HfCl₄ + Si₂H₆ → HfHCl₃ + SiH₃SiH₂Cl (gas-phase ligand exchange) by ωB97X-D3(BJ) => Hf-H bond length in the first product (bond formed by the reaction) 1.83 Å, Hf–H Mayer bond order in the first product (new bond) 0.98, Hirshfeld charge q(Hf) in the first product 0.66 e, Si-Cl bond length in the second product (bond formed by the reaction) 2.06 Å, Mayer bond order of the second product's new silicon–chlorine bond 1.11, Hirshfeld net atomic charge on the silicon atom at the site of reaction in the second product 0.25 e
gas-phase reaction CoCp(CO) + Si(OH)(CH3)(OSiH3)2 → CoH(OSi(CH3)(OSiH3)2)Cp(CO), second reactant: a molecular model of a silanol beside a methyl; surface modeled: a low-k organosilicate by r²SCAN-D4//ωB97X-D3(BJ) (remark: not checked against measurements) => enthalpy barrier at 298 K with respect to the free reactants on the singlet potential energy surface 26.2 kJ mol⁻¹
solid Al2(C7H10F6NO2)2(Me)4 (C7H10F6NO2 has SMILES COCCNCC([O-])(C(F)(F)F)C(F)(F)F), molecular crystal, space group P21/c, 2 formula units per primitive cell, hypothetical packing copied from the In analogue by r²SCAN-D4//rev-vdW-DF2 (remark: the same calculation in rev-vdW-DF2 missed its lab check on differences between like compounds; melting and decomposition are ignored; this method overstates metal-organics' vapor pressures, on average over tenfold) => log₁₀(P_sat/Pa) at 0 °C 0.1, log₁₀(P_sat/Pa) at 25 °C 1.7, log₁₀(P_sat/Pa) at 50 °C 2.9, log₁₀(P_sat/Pa) at 100 °C 5.0, T_subl at p_sat = 1 Torr 307 K
aqueous-phase Ge–H bond breaking by the OH⁻ ion in GeH(GeH₃)₂-H (a molecular model of germanium), explicit solvation by 3 extra waters, 1 molar etchant, direct channel, not via an adduct by ωB97M-V/SMD//B3LYP-D4 (remark: this method missed its lab check; no saddle was found, so a constrained structure stands in for it) => electronic energy of the first transition state relative to the separated reactants (Ge-O forms and Ge-H breaks) 76.3 kJ/mol